compound & symmetry & system & functional & surface energy σ [J/m2] \\
\hline
Sn$_8$P$_7$S (100) & Fm$\bar{3}$m & - & r2SCAN meta-GGA & 0.44 \\
NiTaB$_2$ (001) & Pnma & treated as non-magnetic & r2SCAN meta-GGA & 2.95 \\